First-principles data

With r²SCAN on HSE06 geometries, we obtain for Sc on Si's site in 3C-SiC (space group F-43m) (3C polytype, charge 0, spin 1/2, about C3v symmetry, nucleus: Si with 4 C at 1.88 Å, 4.53 Å from the atom with the most spin, mean of 3 alike) a spin-up minus spin-down electron count in the atom's Voronoi cell of 0.008 electrons.

Calculations on a scandium-on-hafnium substitution complexed with a carbon-on-oxygen substitution in HfO2 (space group Pca21, #29) (charge 0, spin 1/2, on the O site with 3 Hf at a mean 2.10 Å, about C1 symmetry, nucleus: C with 1 O at 1.42 Å, 1 Sc at 2.21 Å and 3 Hf at 2.21 to 2.75 Å, part of the defect and with the most spin) with r²SCAN on HSE06 geometries (remark: this charge is never the stable one; the electron may be partly the host's own) yield a spin-up minus spin-down electron count in the atom's Voronoi cell of 0.615 electrons.

With HSE06, we obtain for an yttrium-on-hafnium substitution complexed with a lanthanum-on-zirconium substitution in HfZrO4 (space group Pc, #7) (polar orthorhombic phase, Hf and Zr in alternate (001) planes, charge -1, spin 1/2, about C1 symmetry, nucleus: Y with 7 O at 2.19 to 2.31 Å, part of the defect, 4.5 Å from the atom with the most spin) (remark: this charge is never the stable one) a spin-up minus spin-down electron count in the atom's Voronoi cell of 0.000 electrons.